Simulation summary

Calculations on the reaction [C3H8Si]H* + RuO4 → [C3H8Si]ORuO2(OH)* at a full inhibitor layer of (dimethylamino)trimethylsilane (bound by SiMe3(NMe2) + H* → SiC3H9* + C2H7N; 2.8 per nm²), less one molecule per cell, on amorphous SiO₂ with 4.1 OH/nm² (1.45 nm² of surface per supercell) with rev-vdW-DF2//r2SCAN+rVV10 (remark: not checked against measurements; one patch of a glass that a learned potential made; the slab has a lower form) yield a ΔE_TS (vs. separated reactants) of 0.95 eV, an activation barrier from the adsorbed state of 1.32 eV and an energy of the adsorbed products relative to the separated reactants of -0.44 eV.